Nd3Ag4Si4 (Immm), (121) surface; r²SCAN; adsorption energy of H by r2SCAN -0.55 eV